r²SCAN+rVV10 predicts that triclinic C₁₄H₂₂Cu₃O₁₆S₂ [P1̄, #2] has a ΔEf of -0.66 eV per atom. DFT (r2SCAN) predicts that orthorhombic BaGe₃Pd [Cmcm, #63] has a ΔEf of -0.56 eV per atom. DFT (r2SCAN) predicts that monoclinic CaLi₂Se₄U [P2/m, #10] has a ΔEf of -1.71 eV per atom. r²SCAN+rVV10 predicts that monoclinic C₆H₁₂N₂S₄ [C2/m, #12] has a ΔEf of -0.02 eV per atom. r²SCAN+U gives monoclinic Co₃La₂O₉Sr [C2/c, #15] a ΔEf of -2.33 eV per atom. DFT (r2SCAN) gives Ir2ZnAl [P4/mmm] a ΔEf of -0.68 eV per atom. r²SCAN+rVV10 predicts that triclinic CuC₁₀N₄H₄S₄Cl₂ [P1̄, #2] has a ΔEf of 0.06 eV per atom. DFT (r2SCAN) predicts that orthorhombic Mo₃TaV [Cmcm, #63] has a ΔEf of -0.12 eV per atom. r²SCAN+rVV10 predicts that monoclinic AgBaSeTe₂Y [C2/m, #12] has a ΔEf of -1.59 eV per atom. DFT (r2SCAN) predicts that W6Mo5Cr [P-1] has a ΔEf of 0.05 eV per atom. r²SCAN+rVV10 gives triclinic Ce₂I₆Li [P1̄, #2] a ΔEf of -1.52 eV per atom. DFT (r2SCAN) gives Y2SiS [I41/amd] a ΔEf of -1.62 eV per atom.